ZrPtSb2Br2 (#6)
functional: rVV10
D(E) averaged from about 0.2 eV below to about 0.2 eV above E_F: 0.422 states/eV per atom

PtSi (#216)
functional: r2SCAN
D(E) averaged from about 0.2 eV below to about 0.2 eV above E_F: 0.387 states/eV per atom
mean magnitude of the group velocity on the Fermi surface: 10.03 10⁵ m/s